Relaxed structures from a DFT study of these cases:
- an S vacancy with added F near the interface of amorphous Al2O3 on monolayer MoS2
- an S vacancy near the interface of amorphous Al2O3 on monolayer MoS2

They can include metastable forms and reference structures, such as a clean host or a free molecule. Learned potentials proposed many of the starting structures, and made any amorphous part.

A periodic cell (Al60FH8Mo16O94S32, charge -2, net moment 3 μB), relaxed in r2SCAN+rVV10:
211
Lattice="12.6898 0 0 0 10.9897 0 0 0 19.6064" pbc="T T T"
S 5.116 4.575 1.403
S 3.524 7.367 1.441
S 6.743 7.387 1.417
S 5.142 10.147 1.427
S 3.523 1.866 1.476
S 6.715 1.871 1.461
S 9.879 1.869 1.504
S 1.897 4.616 1.472
S 8.291 4.617 1.475
S 11.453 4.612 1.498
S 0.326 7.357 1.471
S 9.87 7.379 1.485
S 1.955 10.089 1.51
S 8.303 10.12 1.481
S 11.432 10.111 1.523
S 0.317 1.871 1.572
Mo 5.16 6.419 2.893
Mo 1.949 0.953 3.044
Mo 5.129 0.958 3.014
Mo 8.281 0.956 3.04
Mo 3.52 3.717 3.013
Mo 6.688 3.7 3.012
Mo 1.897 6.44 3.004
Mo 11.443 6.448 3.043
Mo 8.276 6.458 3.018
Mo 3.629 9.217 2.976
Mo 6.701 9.212 3.018
Mo 11.443 0.941 3.087
Mo 0.347 3.715 3.083
Mo 9.866 3.709 3.052
Mo 0.327 9.166 3.055
Mo 9.862 9.202 3.066
F 3.235 7.406 4.288
S 5.09 4.68 4.544
S 2.004 10.066 4.541
S 0.368 1.862 4.631
S 3.544 1.879 4.571
S 6.687 1.883 4.59
S 9.849 1.88 4.609
S 1.968 4.649 4.6
S 8.257 4.628 4.584
S 11.44 4.638 4.61
S 0.35 7.342 4.596
S 6.631 7.361 4.552
S 9.845 7.358 4.602
S 5.135 10.115 4.588
S 8.265 10.115 4.606
S 11.456 10.093 4.636
H 2.402 10.724 6.7
H 8.312 6.83 6.797
S 4.011 8.33 6.883
H 8.921 1.416 7.001
O 11.397 3.257 7.263
H 3.291 2.129 7.437
O 2.321 2.417 7.517
O 11.547 6.289 7.741
O 8.538 6.728 7.733
O 10.479 8.978 7.748
O 2.271 10.704 7.659
O 9.437 1.326 7.804
O 4.867 1.969 7.791
O 0.544 8.588 7.753
O 12.361 0.458 7.872
Al 11.174 1.776 8.047
O 6.768 4.415 7.998
O 0.97 5.03 8.039
O 5.696 9.936 8.011
O 3.932 4.729 8.064
Al 11.938 4.587 8.168
Al 10.201 7.361 8.225
Al 2.242 8.929 8.215
Al 11.941 9.707 8.245
Al 0.596 6.821 8.32
Al 1.346 1.135 8.422
Al 5.332 3.554 8.401
Al 2.303 3.97 8.444
O 2.378 7.108 8.516
Al 5.584 0.579 8.576
Al 4.022 6.431 8.64
Al 7.216 5.896 8.689
O 5.794 6.971 8.72
O 7.055 1.24 9.241
Al 5.807 8.681 9.198
O 0.57 2.547 9.373
Al 8.806 1.446 9.52
O 10.732 1.839 9.801
O 2.328 0.874 9.912
O 11.559 4.541 9.916
O 10.078 7.045 9.932
O 0.078 7.127 10.014
O 2.07 9.336 9.993
O 2.779 3.695 10.132
O 12.048 9.833 10.052
O 5.383 3.414 10.223
O 9.393 10.913 10.244
O 4.982 0.32 10.3
O 7.679 6.033 10.396
O 6.991 9.158 10.407
O 3.882 6.147 10.478
O 4.515 8.749 10.507
Al 3.324 10.551 10.547
O 8.206 2.633 10.736
Al 11.908 2.916 10.738
Al 1.856 2.351 10.761
Al 11.467 6.131 10.755
Al 11.125 0.152 10.861
Al 6.409 1.996 10.862
Al 0.53 8.648 10.865
Al 4.091 4.459 11.109
Al 8.3 10.002 11.207
Al 8.961 7.061 11.374
O 12.477 1.137 11.49
Al 3.452 7.584 11.453
Al 5.701 9.987 11.6
O 0.651 3.249 11.885
Al 6.86 5.573 11.86
O 9.276 8.732 11.922
O 7.126 0.199 11.969
O 1.774 7.827 12.023
O 10.21 6.042 12.127
Al 8.937 3.151 12.201
O 10.687 3.365 12.16
O 12.564 5.646 12.306
O 3.874 10.259 12.255
O 2.616 1.707 12.352
O 5.332 4.958 12.39
O 12.114 8.402 12.395
O 5.947 2.28 12.618
O 2.927 4.402 12.631
O 10.582 10.772 12.59
O 7.738 4.303 12.771
O 7.751 6.786 12.803
Al 0.723 1.619 12.947
Al 1.073 4.458 13.142
Al 0.514 7.127 13.146
O 4.069 7.22 13.143
O 6.207 9.08 13.077
Al 10.629 9.076 13.148
Al 11.006 4.843 13.158
O 8.834 1.802 13.297
Al 3.109 0.006 13.614
Al 7.106 1.239 13.632
O 1.346 0.05 13.726
Al 3.196 2.777 13.721
Al 10.339 1.05 13.757
Al 6.08 3.794 13.774
Al 3.531 5.656 13.903
Al 4.889 8.508 14.046
Al 8.145 5.684 14.143
O 1.651 5.93 14.113
O 12.003 1.57 14.165
O 1.479 2.926 14.262
O 12.222 4.37 14.414
O 9.668 4.73 14.37
O 9.476 8.599 14.538
O 3.787 1.301 14.623
O 4.337 3.92 14.561
O 12.124 7.123 14.71
O 6.592 5.229 14.839
Al 7.515 9.126 14.756
O 3.644 9.617 14.763
O 6.988 10.882 14.803
O 6.858 2.578 14.87
O 11.692 9.737 14.911
Al 0.259 10.944 15.085
O 9.803 0.431 15.276
O 6.009 8.278 15.401
Al 12.609 2.833 15.463
O 3.798 6.047 15.653
Al 0.016 5.634 15.759
O 8.48 6.526 15.767
Al 10.114 7.136 15.827
Al 12.559 8.366 16.001
Al 9.893 4.337 16.114
O 1.172 9.596 16.09
Al 10.043 9.8 16.081
O 0.523 1.268 16.285
O 10.81 2.822 16.325
Al 4.118 1.418 16.36
Al 4.302 4.451 16.403
Al 2.908 9.584 16.352
O 10.986 5.677 16.477
O 8.255 9.6 16.453
Al 6.988 2.74 16.635
O 0.649 4.127 16.607
Al 7.062 5.482 16.607
Al 7.084 0.008 16.656
Al 9.859 1.389 16.748
O 0.989 6.969 16.667
O 3.337 2.939 16.773
O 8.311 4.111 16.842
O 10.928 8.351 16.81
O 5.749 1.291 16.905
Al 2.722 6.675 16.932
O 5.86 4.086 17.064
Al 5.559 8.094 17.094
O 3.038 0.19 17.157
O 8.161 1.427 17.178
O 3.651 8.21 17.2
O 10.57 10.968 17.545
Al 2.019 3.764 17.61
O 6.279 6.668 17.624
Al 1.417 0.776 17.691
O 5.956 9.775 17.657
O 2.991 5.191 17.836
H 11.369 10.821 18.091
H 5.425 10.199 18.342
O 1.586 2.34 18.592
O 0.362 10.741 18.576
H 0.642 10.209 19.325
H 1.009 2.351 19.388

A periodic cell (Al60FH8Mo16O94S32, net moment 1 μB), relaxed in r2SCAN+rVV10:
211
Lattice="12.6898 0 0 0 10.9897 0 0 0 19.6064" pbc="T T T"
S 0.12 1.788 1.538
S 3.319 1.772 1.49
S 6.476 1.782 1.463
S 9.653 1.782 1.471
S 1.71 4.516 1.494
S 4.884 4.526 1.462
S 8.059 4.53 1.454
S 11.244 4.526 1.466
S 0.131 7.286 1.451
S 3.304 7.278 1.452
S 6.47 7.28 1.458
S 9.645 7.29 1.456
S 1.742 10.018 1.505
S 4.896 10.02 1.474
S 8.064 10.025 1.464
S 11.226 10.031 1.48
Mo 1.727 0.86 3.048
Mo 4.902 0.862 3.031
Mo 8.059 0.867 3.017
Mo 11.229 0.861 3.045
Mo 3.314 3.61 3.036
Mo 6.474 3.617 3.017
Mo 9.647 3.627 3.017
Mo 1.715 6.363 3.007
Mo 4.884 6.359 3.017
Mo 8.057 6.365 3.004
Mo 11.235 6.367 3.005
Mo 0.126 9.11 3.024
Mo 3.311 9.098 3.032
Mo 6.484 9.104 3.024
Mo 9.647 9.116 3.027
Mo 0.123 3.626 3.063
S 3.288 7.269 4.549
S 0.133 1.782 4.606
S 3.326 1.774 4.583
S 6.484 1.788 4.581
S 9.637 1.797 4.568
S 1.728 4.541 4.593
S 4.899 4.535 4.581
S 8.058 4.539 4.57
S 11.217 4.558 4.575
S 0.129 7.275 4.566
S 6.477 7.27 4.57
S 9.649 7.279 4.561
S 1.712 10.006 4.581
S 4.902 10.017 4.585
S 8.063 10.027 4.584
S 11.232 10.018 4.592
F 4.571 6.636 6.65
H 8.412 6.829 6.763
H 9.118 1.536 6.975
O 11.573 3.318 7.236
H 3.391 10.862 7.344
H 3.375 2.178 7.385
O 2.391 2.417 7.458
O 2.457 10.654 7.504
O 11.681 6.36 7.68
O 8.617 6.742 7.703
O 10.532 9.006 7.672
O 9.603 1.416 7.794
O 4.92 1.933 7.761
O 0.6 8.685 7.763
O 12.494 0.475 7.852
O 6.745 4.499 7.97
Al 11.356 1.856 8.081
O 3.933 4.604 8.105
Al 12.075 4.673 8.14
O 1.124 5.132 8.071
O 2.643 7.38 8.217
Al 10.291 7.384 8.182
Al 11.96 9.753 8.247
O 5.181 9.933 8.161
Al 4.142 6.37 8.32
Al 0.76 6.91 8.274
Al 2.229 9.074 8.313
Al 1.479 1.128 8.359
Al 5.37 3.534 8.394
Al 2.314 3.909 8.518
Al 5.586 0.574 8.643
Al 7.229 5.984 8.649
O 5.816 7.084 8.728
O 7.132 1.163 9.174
O 0.681 2.582 9.297
Al 5.742 8.728 9.296
Al 8.87 1.451 9.474
O 2.47 0.883 9.841
O 10.859 1.868 9.816
O 11.669 4.595 9.875
O 10.203 7.098 9.891
O 0.239 7.165 9.973
O 12.09 9.848 10.034
O 2.115 9.412 10.053
O 5.436 3.377 10.191
O 2.817 3.651 10.192
O 9.488 10.942 10.202
O 7.761 6.093 10.335
O 5.093 0.425 10.419
O 3.865 6.164 10.375
O 7.014 9.255 10.375
Al 3.429 10.593 10.64
O 8.245 2.614 10.691
Al 11.975 2.995 10.733
Al 11.583 6.186 10.726
O 4.541 8.8 10.651
Al 11.226 0.202 10.847
Al 1.882 2.293 10.765
Al 6.431 1.96 10.856
Al 0.589 8.689 10.883
Al 4.138 4.501 11.058
Al 8.375 10.045 11.165
Al 9.051 7.094 11.326
O 12.667 1.12 11.437
Al 3.502 7.525 11.463
Al 5.79 10.033 11.689
Al 6.944 5.603 11.796
O 0.695 3.27 11.873
O 9.344 8.77 11.874
O 7.234 0.204 12.008
O 1.834 7.854 12.045
Al 8.984 3.161 12.147
O 10.736 3.4 12.112
O 10.293 6.075 12.069
O 2.665 1.712 12.348
O 5.417 4.976 12.29
O 12.637 5.686 12.272
O 12.157 8.429 12.363
O 3.99 10.343 12.355
O 6.021 2.292 12.612
O 2.964 4.471 12.649
O 10.669 10.828 12.558
O 7.806 4.331 12.729
O 7.83 6.811 12.748
Al 0.796 1.634 12.957
Al 1.112 4.485 13.12
Al 11.049 4.878 13.122
Al 0.546 7.164 13.139
O 6.281 9.077 13.128
Al 10.675 9.124 13.119
O 4.101 7.209 13.202
O 8.901 1.85 13.289
Al 7.18 1.278 13.642
Al 3.165 0.034 13.699
Al 10.396 1.086 13.744
Al 3.248 2.809 13.687
Al 6.166 3.83 13.7
O 1.408 0.074 13.77
Al 3.484 5.696 13.97
O 12.06 1.601 14.144
Al 8.194 5.735 14.112
Al 4.915 8.537 14.068
O 1.536 2.958 14.242
O 1.639 5.964 14.15
O 9.722 4.795 14.339
O 12.264 4.398 14.371
O 4.429 3.941 14.495
O 9.517 8.672 14.511
O 3.807 1.367 14.675
O 12.126 7.171 14.682
O 6.636 5.275 14.819
Al 7.529 9.164 14.751
O 3.663 9.632 14.821
O 7.01 10.93 14.812
O 6.928 2.638 14.858
O 11.764 9.769 14.884
Al 0.288 0.015 15.1
O 9.855 0.457 15.258
Al 12.666 2.889 15.442
O 6.024 8.305 15.428
Al 0.093 5.685 15.711
O 8.539 6.589 15.728
O 3.723 5.943 15.784
Al 10.196 7.166 15.773
Al 12.593 8.42 15.979
Al 9.971 4.381 16.078
Al 10.059 9.826 16.063
Al 4.494 4.404 16.247
O 1.175 9.695 16.227
O 0.557 1.334 16.283
O 10.868 2.858 16.291
Al 4.146 1.492 16.41
Al 2.932 9.614 16.412
O 11.058 5.715 16.452
O 8.278 9.641 16.452
Al 7.078 2.794 16.618
O 0.721 4.18 16.558
Al 7.16 5.552 16.594
O 1.019 7.058 16.626
Al 7.117 0.056 16.655
Al 9.909 1.434 16.716
O 3.427 3.075 16.831
O 8.397 4.168 16.822
O 10.963 8.396 16.79
O 5.792 1.357 16.916
O 5.968 4.141 17.076
Al 2.707 6.686 17.075
Al 5.602 8.135 17.123
O 3.076 0.25 17.205
O 8.215 1.47 17.167
O 3.683 8.227 17.248
O 10.602 0.029 17.54
Al 2.054 3.881 17.639
O 6.372 6.723 17.639
Al 1.428 0.818 17.688
O 5.988 9.83 17.68
H 11.401 10.922 18.089
O 2.725 5.363 18.191
H 5.373 10.298 18.256
O 1.591 2.403 18.577
O 0.399 10.884 18.734
H 0.498 9.932 18.791
H 0.961 2.443 19.317

A periodic cell (Al60FH8Mo16O94S32, charge -1), relaxed in r2SCAN+rVV10:
211
Lattice="12.6898 0 0 0 10.9897 0 0 0 19.6064" pbc="T T T"
S 6.481 1.796 1.435
S 9.654 1.795 1.446
S 1.713 4.534 1.447
S 4.893 4.543 1.43
S 8.063 4.544 1.427
S 11.243 4.542 1.435
S 0.128 7.304 1.417
S 3.311 7.294 1.417
S 6.475 7.295 1.432
S 9.645 7.304 1.431
S 4.903 10.037 1.442
S 8.066 10.038 1.44
S 0.117 1.802 1.51
S 3.326 1.787 1.458
S 1.748 10.035 1.474
S 11.222 10.043 1.457
Mo 1.733 0.881 3.017
Mo 4.906 0.877 3.004
Mo 8.062 0.88 2.996
Mo 11.23 0.875 3.022
Mo 0.128 3.642 3.027
Mo 3.316 3.628 2.999
Mo 6.478 3.63 2.991
Mo 9.652 3.64 2.993
Mo 1.716 6.383 2.969
Mo 4.888 6.374 2.99
Mo 8.061 6.377 2.981
Mo 11.237 6.381 2.978
Mo 0.131 9.124 2.996
Mo 3.315 9.114 2.997
Mo 6.486 9.118 3
Mo 9.649 9.128 3.007
S 8.061 4.551 4.549
S 0.136 7.288 4.541
S 3.282 7.289 4.524
S 6.478 7.283 4.549
S 9.651 7.287 4.543
S 0.139 1.8 4.581
S 3.327 1.795 4.558
S 6.484 1.803 4.56
S 9.639 1.81 4.551
S 4.897 4.549 4.555
S 1.731 4.563 4.559
S 11.225 4.573 4.552
S 1.719 10.023 4.554
S 4.898 10.031 4.562
S 8.062 10.04 4.565
S 11.239 10.031 4.572
F 4.579 6.641 6.659
H 8.428 6.781 6.771
H 9.119 1.498 6.972
O 11.566 3.305 7.258
H 3.373 10.854 7.312
H 3.368 2.169 7.392
O 2.385 2.406 7.476
O 2.45 10.644 7.523
O 11.679 6.346 7.705
O 8.62 6.721 7.717
O 10.521 8.995 7.708
O 9.595 1.394 7.799
O 4.916 1.933 7.782
O 0.59 8.67 7.779
O 12.489 0.461 7.874
O 6.752 4.487 7.991
Al 11.344 1.839 8.085
O 3.938 4.598 8.11
O 1.121 5.118 8.09
Al 12.072 4.658 8.157
O 2.639 7.366 8.229
Al 10.288 7.369 8.2
O 5.203 9.932 8.154
Al 4.149 6.365 8.313
Al 0.752 6.895 8.285
Al 2.22 9.058 8.313
Al 11.952 9.74 8.263
Al 1.472 1.119 8.376
Al 5.374 3.531 8.407
Al 2.323 3.904 8.519
Al 5.589 0.571 8.644
Al 7.23 5.971 8.663
O 5.822 7.076 8.739
O 7.132 1.162 9.186
O 0.676 2.563 9.324
Al 5.75 8.725 9.286
Al 8.869 1.444 9.482
O 10.847 1.857 9.822
O 2.462 0.869 9.859
O 11.669 4.58 9.895
O 10.195 7.074 9.91
O 0.233 7.152 9.989
O 2.105 9.397 10.053
O 12.084 9.837 10.055
O 5.443 3.382 10.211
O 2.822 3.638 10.191
O 9.479 10.932 10.217
O 5.09 0.419 10.419
O 3.871 6.149 10.381
O 7.749 6.079 10.356
O 7.011 9.249 10.382
O 4.532 8.801 10.624
Al 3.43 10.57 10.626
O 8.245 2.605 10.703
Al 11.978 2.972 10.743
Al 11.582 6.17 10.743
Al 1.891 2.289 10.778
Al 11.213 0.189 10.86
Al 6.429 1.957 10.869
Al 0.583 8.675 10.894
Al 4.138 4.486 11.066
Al 8.369 10.034 11.178
Al 9.044 7.074 11.343
Al 3.501 7.525 11.444
O 12.636 1.118 11.459
Al 5.784 10.031 11.685
Al 6.929 5.587 11.819
O 0.698 3.259 11.888
O 9.336 8.755 11.885
O 7.226 0.204 12.011
O 1.836 7.848 12.044
O 10.736 3.388 12.127
O 10.294 6.066 12.094
Al 8.981 3.155 12.159
O 5.396 4.972 12.334
O 12.64 5.671 12.29
O 3.983 10.325 12.34
O 2.658 1.697 12.366
O 12.161 8.411 12.383
O 6.006 2.287 12.629
O 2.977 4.431 12.641
O 10.658 10.806 12.574
O 7.797 4.317 12.737
O 7.825 6.798 12.763
Al 0.789 1.628 12.967
Al 1.129 4.473 13.134
Al 11.054 4.863 13.138
O 6.282 9.075 13.123
Al 10.672 9.1 13.128
Al 0.572 7.146 13.153
O 4.12 7.211 13.153
O 8.895 1.84 13.296
Al 3.156 0.023 13.676
Al 7.171 1.273 13.651
Al 3.251 2.799 13.716
Al 6.135 3.82 13.75
O 1.397 0.059 13.766
Al 10.388 1.073 13.751
Al 3.56 5.669 13.929
Al 8.194 5.713 14.119
O 1.684 5.941 14.14
Al 4.918 8.516 14.058
O 12.051 1.592 14.154
O 1.53 2.943 14.261
O 9.718 4.768 14.349
O 12.268 4.391 14.393
O 9.523 8.634 14.523
O 4.39 3.947 14.56
O 3.824 1.334 14.657
O 12.176 7.157 14.701
Al 7.527 9.155 14.75
O 6.64 5.26 14.815
O 3.666 9.615 14.802
O 7.013 10.918 14.816
O 6.915 2.619 14.872
O 11.747 9.758 14.908
Al 0.289 10.978 15.105
O 9.842 0.45 15.263
O 6.03 8.301 15.423
Al 12.649 2.868 15.453
Al 0.073 5.665 15.736
O 3.826 6.057 15.684
O 8.522 6.559 15.746
Al 10.158 7.162 15.81
Al 12.595 8.396 15.998
Al 9.939 4.369 16.094
Al 10.071 9.821 16.07
O 1.19 9.65 16.184
O 0.554 1.31 16.288
O 10.85 2.849 16.304
Al 4.155 1.449 16.389
Al 4.354 4.466 16.402
Al 2.939 9.602 16.393
O 8.286 9.623 16.447
O 11.037 5.707 16.457
Al 7.038 2.777 16.634
O 0.69 4.16 16.594
Al 7.114 5.521 16.589
Al 7.121 0.037 16.662
Al 9.895 1.42 16.727
O 1.031 7.009 16.667
O 3.379 2.974 16.802
O 8.361 4.148 16.833
O 10.964 8.378 16.805
O 5.789 1.327 16.924
Al 2.756 6.695 16.963
O 5.912 4.124 17.064
Al 5.603 8.12 17.115
O 3.073 0.217 17.193
O 8.203 1.458 17.176
O 3.688 8.23 17.244
O 10.595 0.011 17.538
Al 2.045 3.796 17.614
O 6.342 6.698 17.634
Al 1.434 0.791 17.689
O 5.998 9.806 17.68
O 3 5.224 17.889
H 11.404 10.883 18.075
H 5.418 10.255 18.305
O 1.579 2.367 18.59
O 0.355 10.845 18.658
H 0.551 9.966 18.984
H 0.946 2.392 19.334

A periodic cell (Al60FH8Mo16O94S32, charge -2, net moment 1 μB), relaxed in r2SCAN+rVV10:
211
Lattice="12.6898 0 0 0 10.9897 0 0 0 19.6064" pbc="T T T"
S 3.62 1.607 1.527
S 6.786 1.611 1.523
S 9.956 1.613 1.531
S 2.025 4.361 1.535
S 5.201 4.352 1.521
S 8.369 4.359 1.52
S 11.548 4.362 1.516
S 0.444 7.113 1.508
S 3.625 7.098 1.51
S 6.787 7.104 1.526
S 9.947 7.116 1.52
S 2.041 9.847 1.537
S 5.207 9.849 1.516
S 8.37 9.853 1.524
S 11.517 9.852 1.544
S 0.415 1.621 1.599
Mo 2.034 0.693 3.085
Mo 5.203 0.685 3.076
Mo 8.365 0.691 3.078
Mo 11.525 0.685 3.101
Mo 3.616 3.442 3.082
Mo 6.785 3.444 3.08
Mo 0.435 3.468 3.104
Mo 9.959 3.458 3.076
Mo 2.032 6.195 3.067
Mo 5.2 6.178 3.075
Mo 8.371 6.186 3.075
Mo 11.544 6.199 3.058
Mo 0.43 8.935 3.074
Mo 3.629 8.922 3.072
Mo 6.788 8.94 3.078
Mo 9.946 8.939 3.09
S 0.441 1.616 4.649
S 3.622 1.601 4.63
S 6.783 1.609 4.637
S 9.948 1.625 4.628
S 2.037 4.376 4.64
S 5.201 4.353 4.637
S 8.373 4.36 4.637
S 11.537 4.397 4.618
S 0.443 7.104 4.622
S 3.617 7.095 4.625
S 6.785 7.105 4.633
S 9.96 7.104 4.629
S 2.03 9.835 4.607
S 5.2 9.847 4.631
S 11.543 9.843 4.647
S 8.364 9.855 4.645
H 8.214 7.045 6.802
H 2.733 10.944 6.835
H 8.876 1.415 7.008
F 3.574 8.851 7.028
O 11.385 3.332 7.283
H 3.278 2.21 7.441
O 2.3 2.474 7.512
O 2.219 10.803 7.636
O 11.516 6.369 7.731
O 8.446 6.885 7.73
O 0.528 8.656 7.719
O 10.454 9.055 7.748
O 9.4 1.414 7.811
O 4.839 2.044 7.8
O 12.331 0.533 7.888
Al 11.137 1.844 8.036
O 6.671 4.551 7.995
O 5.696 10.055 7.982
O 3.853 4.749 8.102
O 0.948 5.114 8.061
Al 2.247 9.008 8.101
Al 11.908 4.678 8.17
Al 10.161 7.436 8.207
Al 11.928 9.772 8.233
Al 0.609 6.904 8.296
Al 1.321 1.204 8.417
Al 5.283 3.624 8.418
O 2.428 7.207 8.409
Al 2.209 3.978 8.498
O 5.604 7.121 8.543
Al 5.579 0.658 8.577
Al 7.086 6.059 8.637
Al 3.935 6.403 8.725
Al 5.753 8.807 9.138
O 7.032 1.347 9.255
O 0.59 2.66 9.363
Al 8.786 1.537 9.527
O 10.725 1.919 9.797
O 2.274 0.924 9.929
O 11.535 4.621 9.918
O 10.035 7.101 9.914
O 2.049 9.376 9.925
O 0.071 7.194 9.991
O 12.028 9.902 10.042
O 9.372 0.01 10.242
O 5.368 3.498 10.241
O 2.763 3.737 10.174
O 4.944 0.382 10.291
O 7.537 6.201 10.355
O 6.949 9.229 10.375
O 3.84 6.201 10.521
O 4.478 8.816 10.469
Al 3.288 10.589 10.505
O 8.2 2.728 10.739
Al 11.891 3.004 10.737
Al 11.442 6.216 10.744
Al 11.112 0.23 10.849
Al 1.829 2.395 10.788
Al 0.52 8.719 10.832
Al 6.405 2.085 10.871
Al 4.064 4.503 11.146
Al 8.258 10.078 11.171
Al 8.914 7.143 11.35
O 12.471 1.218 11.475
Al 3.425 7.68 11.46
Al 5.664 10.068 11.572
Al 6.812 5.66 11.848
O 7.097 0.283 11.944
O 0.629 3.322 11.899
O 9.24 8.814 11.893
O 1.745 7.918 12.014
O 10.17 6.118 12.11
Al 8.923 3.237 12.208
O 10.673 3.444 12.16
O 3.817 10.303 12.23
O 12.534 5.724 12.302
O 2.593 1.769 12.377
O 5.297 5.036 12.413
O 12.078 8.463 12.372
O 5.928 2.359 12.622
O 10.577 10.847 12.581
O 7.71 4.39 12.747
O 2.901 4.463 12.656
O 7.722 6.864 12.786
Al 0.69 1.692 12.959
O 6.171 9.167 13.048
Al 10.984 4.928 13.149
Al 0.485 7.207 13.137
O 4.043 7.301 13.142
Al 10.593 9.145 13.115
Al 1.045 4.534 13.153
O 8.815 1.875 13.289
Al 3.076 0.09 13.587
Al 7.087 1.313 13.626
O 1.312 0.122 13.729
Al 3.166 2.848 13.746
Al 10.317 1.118 13.754
Al 6.058 3.867 13.78
Al 3.513 5.734 13.903
Al 4.865 8.599 14.03
Al 8.122 5.763 14.126
O 1.628 6.017 14.101
O 11.975 1.646 14.17
O 1.449 2.997 14.278
O 12.199 4.448 14.414
O 9.641 4.798 14.356
O 9.45 8.681 14.515
O 3.761 1.367 14.625
O 4.321 3.982 14.575
O 12.09 7.196 14.707
O 3.62 9.699 14.749
O 6.574 5.304 14.832
Al 7.504 9.2 14.75
O 6.971 10.954 14.791
O 6.85 2.654 14.867
O 11.669 9.812 14.919
Al 0.237 0.024 15.095
O 9.778 0.505 15.274
O 5.989 8.356 15.381
Al 12.583 2.905 15.472
O 3.771 6.112 15.654
O 8.462 6.605 15.746
Al 12.677 5.705 15.763
Al 10.099 7.206 15.812
Al 12.533 8.44 15.998
Al 9.867 4.407 16.104
O 1.152 9.663 16.089
Al 10.027 9.872 16.07
O 0.496 1.336 16.3
O 10.786 2.895 16.322
Al 2.888 9.658 16.338
Al 4.094 1.487 16.36
Al 4.275 4.518 16.409
O 8.237 9.673 16.444
O 10.959 5.745 16.472
Al 7.065 0.083 16.646
Al 6.969 2.815 16.633
O 0.623 4.197 16.615
Al 7.042 5.558 16.597
Al 9.84 1.46 16.747
O 0.962 7.04 16.662
O 3.309 3.006 16.782
O 8.288 4.188 16.836
O 10.9 8.42 16.804
O 5.729 1.367 16.896
Al 2.695 6.745 16.929
O 5.839 4.161 17.06
Al 5.537 8.169 17.074
O 3.019 0.257 17.157
O 8.141 1.501 17.176
O 3.629 8.281 17.187
O 10.56 0.049 17.535
Al 1.991 3.83 17.624
O 6.261 6.748 17.608
O 5.933 9.85 17.639
Al 1.398 0.834 17.702
O 2.96 5.262 17.839
H 11.335 10.878 18.107
H 5.396 10.274 18.318
O 1.564 2.4 18.605
O 0.381 10.776 18.601
H 0.669 10.204 19.316
H 1.044 2.385 19.436
